barium calcium bismuth fluoride (BaCaBiF) (P4/nmm) was studied in PET-MAD-S 1.6 (machine-learned potential), where its V/N equals 30 Å^3/atom.